Calculated properties

Formula, Theory, Remark, λ
rock-salt YSe, DFT (PBEsol), doubtful, 0.781